Simulation summary

Cadmium replacing gallium (Cd_{Ga}) (site 2 of 3) in Cu₄Ga₃AlO₈ (P2/m, monoclinic) (1 in 6) was studied in r²SCAN0, where its computed maximum gap around the Fermi energy equals 2.191 eV, its computed E_LUMO − E_HOMO equals 0.000 eV, its M_tot per cell equals 1 μB and its highest spin moment of any atom equals 0.205 μB.
Within r²SCAN+SOC, bismuth replacing titanium (Bi_{Ti}) in Ti₃Ni₄ (R3̄, rhombohedral) (1 in 12) (remark: doubtful: it includes the strain energy of another functional's geometry) is found to have a ΔE_sub of 1.53 eV.
Zinc replacing gallium (Zn_{Ga}) in Fe₄GaAl₅ (P4/mmm, tetragonal) (1 in 4) was studied in PBEsol, where its ΔE_sub equals -0.17 eV.
Sodium replacing niobium (Na_{Nb}) in LiNbO₂ (P6₃/mmc, hexagonal) (1 in 8) was studied in r2SCAN, where its ΔE_sub equals 3.18 eV.
Within r2SCAN, the (101̄0) FePt₂ surface (P6₃/mmc, hexagonal) (14.9 Å film) is found to have an average DOS within approximately ±0.2 eV of the Fermi level of 0.565 states/eV per atom, a degree of spin polarisation around E_F of -39.26 % and a highest spin moment of any atom of 3.537 μB.
Within LDA, Hg₆ZnSe₃Te₄ (Cm, monoclinic) is found to have a computed E_LUMO − E_HOMO of 0.000 eV.
A neutral Se vacancy (next to 2 Al and 1 Ga) in a sheet of GaAlSe3 (60-atom cell, from the pure elements) was studied in r2SCAN, where its formation enthalpy equals 2.65 eV.
Within MVS, La4Rh (I41/amd) is found to have an average DOS within approximately ±0.4 eV of the Fermi level of 1.153 states/eV per atom.
Neutral hydrogen at an interstitial site (Hᵢ) in YAgZrS₄ (Imma, orthorhombic) (28-atom cell) was studied in HSE06, where its computed maximum gap around the Fermi energy equals 1.474 eV and its computed E_LUMO − E_HOMO equals 0.000 eV.
Within rVV10, fluorine replacing sulfur (F_{S}) in HfTaSSe₃ (P3m1, trigonal) (1 in 4) (remark: doubtful: the average over energy may be far from the value at the Fermi level itself, and can even change the other way) is found to have an average DOS within approximately ±0.4 eV of the Fermi level of 0.369 states/eV per atom.
ZnGa₂Po₃Te (Cm, monoclinic) was studied in PET-MAD-S 1.6 (machine-learned potential), where its transverse elastic wave velocity in the polycrystal equals 1.623 km s⁻¹ and its elastic-constant Debye temperature T_D equals 168.6 K.
SnZnO₂ (P1̄, triclinic) was studied in HSE06, where its computed minimum direct band gap equals 2.588 eV.
Within r2SCAN, neutral antisite niobium on the strontium sublattice (Nb_{Sr}) in Sr₂TaNbO₆ (P4/mmm, tetragonal) (40-atom cell) is found to have an average DOS within approximately ±0.4 eV of the Fermi level of 0.221 states/eV per atom.
Within PBEsol, NbNi₄Ag (F4̄3m, cubic) is found to have a highest Gamma-point phonon wavenumber of the calculated cell of 409.6 cm-1, a VRH Poisson's ratio of 0.298, an aggregate compressional wave velocity V_P of 6.045 km s⁻¹, a transverse elastic wave velocity in the polycrystal of 3.245 km s⁻¹ and an elastic-constant Debye temperature T_D of 467.7 K.
the (010) MgCoGa₂ surface (P2₁/c, monoclinic) (10.7 Å film) was studied in r2SCAN, where its surface energy per unit area equals 1.57 J m-2.
Within r²SCAN+rVV10, iron replacing niobium (Fe_{Nb}) in cubic pyrochlore Ca₂Nb₂O₇ (1 in 8) is found to have a M_tot per cell of 3 μB and a highest spin moment of any atom of 2.401 μB.
The (100) surface of CaCo2As2 (P4/nmm) (8.1 Å film) was studied in MACE-MPA-0 (machine-learned potential), where its surface energy per unit area equals 0.89 J m-2.
A two-dimensional (2D) nanosheet of GaAlSeS (P3̄m1, trigonal) (1 layer) was studied in LDA (remark: doubtful), where its ionization potential (IP) equals 5.81 eV.
A neutral palladium vacancy (V_{Pd}) in Co₂Pd (P6̄2m, hexagonal) (36-atom cell, Pd-rich) was studied in MACE-MPA-0 (machine-learned potential), where its formation enthalpy equals 1.46 eV.
the (100) TiCo₂NiSi₂ surface (Pmn2₁, orthorhombic) (5.4 Å film) was studied in r2SCAN, where its work function Φ equals 4.60 eV.
CrSbSe (P2₁3, cubic) was studied in r2SCAN, where its mean atomic volume equals 21.9 Å³ per atom.
Within SOGGA, HfZr₁₂Zn₃ (P4/mmm, tetragonal) is found to have an average DOS within approximately ±0.4 eV of the Fermi level of 1.061 states/eV per atom.
Hf₄C₂SO (C2/m, monoclinic) was studied in PBEsol, where its average DOS within approximately ±0.4 eV of the Fermi level equals 0.266 states/eV per atom.
Within sX-LDA, the (010) surface of YAlN2 (Pna21) (3.5 Å film) is found to have an ionization potential (IP) of 4.18 eV.
The (11-20) surface of AlB2-type BaGa2 (P6/mmm) (17.5 Å film) was studied in r2SCAN, where its work function Φ equals 3.10 eV.
The (101) surface of RhAuIn4 (P4/mmm) (3.7 Å film) was studied in HSE06 (remark: doubtful), where its work function Φ equals 3.91 eV.
A (110) film of FrTlCl3 (about 8 Å thick) was studied in HSEsol, where its computed VBM–CBM gap equals 2.74 eV.
Within B3LYP, a neutral native zirconium interstitial (Zrᵢ) in Zr₂Sn₂S₇Se (Pm, monoclinic) (24-atom cell) is found to have a computed maximum gap around the Fermi energy of 0.474 eV and a computed E_LUMO − E_HOMO of 0.099 eV.
the (110) CrCu₈ surface (I4/mmm, tetragonal) (10.8 Å film) was studied in HISS (remark: doubtful: the result may have an error that comes from the set-up or the analysis), where its highest spin moment of any atom equals 3.891 μB.
Within r2SCAN, aluminum replacing silicon (Al_{Si}) in Pu₃Si₂ (P4/mbm, tetragonal) (1 in 12) is found to have an average DOS within approximately ±0.4 eV of the Fermi level of 1.554 states/eV per atom, a degree of spin polarisation around E_F of 66.50 %, a M_tot per cell of 101.4 μB and a highest spin moment of any atom of 5.458 μB.
Within MACE-MPA-0 (machine-learned potential), In₂AlAs₃ (Cmc2₁, orthorhombic) is found to have a mean atomic volume of 27.4 Å³ per atom.
Mg₄ZnSe₅ (I4̄m2, tetragonal) was studied in mBEEF, where its harmonic mean of the directional hole effective masses equals 0.663 m_0.